According to DFT (r2SCAN), SrIr2O6 in P-31m (remark: doubtful) has a bulk modulus of 104 GPa. At the DFT (PBEsol) level, Ga2AlPAs2 in No. 8 shows a bulk modulus of 75 GPa. At the hybrid DFT (HSE06) level, LaBr2I in No. 63 (remark: doubtful: it relaxed to a cell whose proportions differ from the given one's by over 8%) shows a bulk modulus of 9 GPa. At the DFT (PBEsol) level, RbNaCdTe2 in I-4m2 shows a bulk modulus of 19 GPa. According to DFT (PBEsol), Cs6OTe2 in No. 225 has a bulk modulus of 13 GPa. According to PET-OMat-S (machine-learned potential), CsKLiSb in No. 160 has a bulk modulus of 6 GPa. At the MACE-MPA-0 (machine-learned potential) level, ZnMnP in P4/nmm shows a bulk modulus of 135 GPa. According to HSE06+D3(BJ), Ti2PtS4Se2 in No. 156 has a bulk modulus of 52 GPa. At the DFT (PBEsol) level, CsLiZnO2 in No. 119 shows a bulk modulus of 56 GPa. According to DFT (PBEsol), Y4Au3Cd in No. 123 has a bulk modulus of 84 GPa. According to MACE-MPA-0 (machine-learned potential), Ca2Sc6O in Fm-3m has a bulk modulus of 47 GPa. At the DFT (PBEsol) level, V5RhSi2 in P-4m2 shows a bulk modulus of 224 GPa. According to DFT (PBEsol), ordered Hf0.25Zr0.75TaN in No. 107 has a bulk modulus of 233 GPa. According to MACE-MPA-0 (machine-learned potential), ZnAl3 in No. 65 has a bulk modulus of 73 GPa. According to DFT (PBEsol), Ta5Mo in Cmmm has a bulk modulus of 218 GPa. According to DFT (PBEsol), Mg3Hg2ZnS6 in No. 156 has a bulk modulus of 60 GPa.